First-principles data

DFT-r2SCAN predicts that SrCa2NAs (#123) (at the lattice parameters of SrCa2NSb) has a calculated E_g (direct) of 0.674 eV.

In the lab, CrSi2 (P6422) shows a = 4.428, c = 6.363 Å (hexagonal) and a density of 5 g/cm³ (C40, pycnometry). DFT-PBEsol predicts that CrSi2 (#181) has a unit cell dimension a of 4.367 Å, a unit cell dimension c of 6.316 Å, a theoretical density of 5.166 g cm⁻³ and a nearest-neighbor distance averaged over all atoms of 2.453 Å.